crystal	system	method	remark	quadrupole coupling C_Q of ⁷¹Ga [MHz]
amorphous InGaZnO4	Ga atom (bonded to 4 O; 3.57 Å from the defect) at an O vacancy (charge 0; the missing O was bonded to 1 Ga and 2 Zn; nearest metals Ga at 1.5 Å, Zn at 1.5 Å, Zn at 2.2 Å, Ga at 3.2 Å and Ga at 3.6 Å)	LAK on r²SCAN geometries	such values missed their lab check; a learned potential made the glass	21.0